* BaAg2Zn2 in I4/mmm: WC near-Fermi-level density of states (DOS, window half-width ≈ 0.2 eV) 0.434 states/eV per atom
* intermetallic LaPt$_4$CuGa$_2$ in R-3m, #166: PBEsol C$_{33}$ 188.7 GPa, C$_{44}$ 35.22 GPa, polycrystalline Poisson's ratio ν (Hill average) 0.380
* Ca2ScO3, (001) film, about 10 Å thick ({110} on the underlying cubic axes), with Mg for the outermost Ca: HSE06 near-Fermi-level density of states (DOS, window half-width ≈ 0.2 eV) 0.211 states/eV per atom
* Ag2CdSnS2Se2 in Fmm2: LDA bulk modulus K 62 GPa
* alpha-TeVO$_4$(001) slab, 18.1 Å film: HSE06 surface energy 0.44 J/m²
* intermetallic Co$_2$Ni$_3$Cu$_2$ in I4mm, #107, neutral Ni-on-Cu antisite defect (next to 8 Cu and 4 Ni), 35-atom cell: r²SCAN+rVV10 near-Fermi-level density of states (DOS, window half-width ≈ 0.4 eV) 0.827 states/eV per atom, spin polarisation of the electronic states near the Fermi level -63.93 %, net spin magnetisation per cell 28.9 Bohr magnetons, maximum site-projected spin moment 1.987 Bohr magnetons
* Ho2CF2 in P-3m1: HSE06 magnetization M 1.60 μB/atom
* BaSe$_2$O$_5$ in C2/c, #15, isolated sheet, 1 layer: HSE06+D3 calculated smallest direct gap 4.809 eV
* intermetallic Mg$_4$Sc$_3$Ag in P4/mmm, #123, Hf at the Sc position (14-fold site), 1 in 12: AM05 near-Fermi-level density of states (DOS, window half-width ≈ 0.4 eV) 0.845 states/eV per atom
* Ca$_2$Ni$_3$O$_8$ (calcium nickel oxide) in C2/m, #12, (110) facet, 10.0 Å film: PBEsol electron affinity 5.00 eV
* intermetallic Ta$_3$NbMn$_2$, (110) thin film, about 9 Å thick ({110} on the underlying cubic axes), with Re for the outermost Mn: r2SCAN work function φ 4.71 eV
* LaCu$_2$F$_8$ (lanthanum copper fluoride) in I422, #97: r2SCAN near-Fermi-level density of states (DOS, window half-width ≈ 0.4 eV) 0.250 states/eV per atom, spin polarisation of the electronic states near the Fermi level 99.53 %, maximum site-projected spin moment 0.401 Bohr magnetons
* IrSbS(100) slab in Pca2$_1$, #29, 9.0 Å film: HISS valence band maximum below the vacuum level 5.47 eV
* Pd2In3 in P-3m1, Fe substituting for Pd, 1 in 12: PBEsol substitutional energy 1.79 eV
* intermetallic Mg$_3$PdZn(001) slab in C2/m, #12, 11.3 Å film: HSEsol (remark: doubtful: it includes the strain energy of another functional's geometry) surface energy 1.17 J/m²
* RbNa2H3 in Immm, (010) surface, 9.5 Å film: SOGGA (remark: doubtful: it includes the strain energy of another functional's geometry) surface energy 0.23 J/m²
* Y6Mg3ZnGa2 in Cm: r2SCAN average distance between Zn and its 14 nearest neighbours 3.388 Å, average distance between Mg and its 14 nearest neighbours 3.388 Å
* intermetallic HfMnPd$_6$ in P6$_3$/mmc, #194, Co at the Mn position, 1 in 4: PBEsol a-axis length 5.540 Å, c 8.975 Å, average distance from the dopant site to its 12 nearest neighbors 2.749 Å, relative change in volume per atom -0.259 %
* ilmenite CdSnO3 in R-3, neutral C interstitial, 40-atom cell, from the pure elements: PET-MAD-S 1.6 (machine-learned potential) formation enthalpy 4.96 eV
* Fe$_2$TlS$_2$ (iron thallium sulfide) in I4/mmm, #139, neutral S-on-Tl antisite defect, 25-atom cell, from the pure elements: PET-OMat-S (machine-learned potential) formation enthalpy -0.33 eV
* graphite (C) in P63/mmc, Al substituting for C (site 1 of 2), 1 in 48: LDA (remark: doubtful: it includes the strain energy of another functional's geometry) substitutional energy 7.45 eV
* Mg$_3$SSe$_2$(100) slab in Immm, #71, 9.5 Å film: HISS valence band maximum below the vacuum level 5.70 eV
* Y$_2$ZrP$_3$ (yttrium zirconium phosphide) in I4/mmm, #139, (100) facet, 3.9 Å film: LDA work function φ 3.62 eV
* MgZn2NiO4 in Cmmm: rigid-ion Morse (force field) bulk modulus K 185 GPa
* intermetallic V$_5$Al$_3$(100) slab in I4/mmm, #139, 9.1 Å film: PET-OMAD-S (machine-learned potential) surface energy 2.04 J/m²
* intermetallic FePdNi$_4$(110) slab in C2/m, #12, 6.4 Å film: LDA (remark: doubtful: it includes the strain energy of another functional's geometry) surface energy 3.09 J/m²
* Cd$_2$STe in P3m1, #156, neutral Te-on-Cd antisite defect (site 4 of 6), 36-atom cell, from the pure elements: LDA (remark: doubtful: it includes the strain energy of another functional's geometry) formation enthalpy 1.92 eV
* intermetallic V$_4$W$_5$(100) slab in I4/mmm, #139, 9.2 Å film: vdW-DF near-Fermi-level density of states (DOS, window half-width ≈ 0.2 eV) 1.061 states/eV per atom, spin polarisation of the electronic states near the Fermi level 27.95 %, maximum site-projected spin moment 1.580 Bohr magnetons
* Ti2Sn in I4/mmm, (001) surface, 4.5 Å film: BEEF-vdW work function φ 3.45 eV
* HfTa3WC5 in I4mm, (110) surface, 4.5 Å film: HSE06 work function φ 3.27 eV
* Ga4NPAs2 in P-4m2, neutral As-on-P antisite, 32-atom cell, from the pure elements: HSE06 formation enthalpy 0.22 eV
* intermetallic CaLaNiCu(010) slab in Amm2, #38, 7.9 Å film: MS0 (remark: doubtful: it includes the strain energy of another functional's geometry) surface energy 0.91 J/m²